First-principles data

AgGaCl4 (space group I-4) by r2SCAN+rVV10 -> elastic constant (C11) 16.5 GPa, elastic constant (C12) 9.6 GPa, elastic constant (C13) 12.6 GPa, elastic constant (C33) 17.9 GPa, elastic constant (C44) 4.7 GPa, elastic constant (C66) 3.4 GPa
Y4Rh4Ga (space group C2/m) by r²SCAN -> elastic constant (C11) 138 GPa, elastic constant (C12) 85.7 GPa, elastic constant (C13) 92.2 GPa, elastic constant (C22) 152 GPa, elastic constant (C23) 93.8 GPa, elastic constant (C33) 129 GPa
ScSb2 (space group Pnma) by r²SCAN -> elastic constant (C44) 39.6 GPa, elastic constant (C55) 26.7 GPa, elastic constant (C66) 48.3 GPa
BaHf(PO4)2 (space group C2/m) by r²SCAN -> elastic constant (C11) 75.1 GPa, elastic constant (C12) 48.9 GPa, elastic constant (C13) 29.2 GPa, elastic constant (C22) 192 GPa, elastic constant (C23) 55.7 GPa, elastic constant (C33) 115 GPa
RbCuNb3Cl9 (space group P-1) by r²SCAN -> elastic constant (C45) 2.8 GPa, elastic constant (C46) -1.0 GPa, elastic constant (C56) 1.3 GPa
Ti6Ni5Ga (space group P-1) by r²SCAN -> elastic constant (C11) 214 GPa, elastic constant (C12) 130 GPa, elastic constant (C13) 117 GPa, elastic constant (C22) 213 GPa, elastic constant (C23) 126 GPa, elastic constant (C33) 229 GPa
ZrCoGe (space group P4/nmm) by r²SCAN -> elastic constant (C11) 204 GPa, elastic constant (C12) 49.0 GPa, elastic constant (C13) 117 GPa, elastic constant (C33) 241 GPa, elastic constant (C44) 68.5 GPa, elastic constant (C66) 112 GPa
Sr3AsP2 (space group P-62m) by r2SCAN+rVV10 -> elastic constant (C11) 84.3 GPa, elastic constant (C12) 34.3 GPa, elastic constant (C13) 26.6 GPa, elastic constant (C33) 84.6 GPa, elastic constant (C44) 29.9 GPa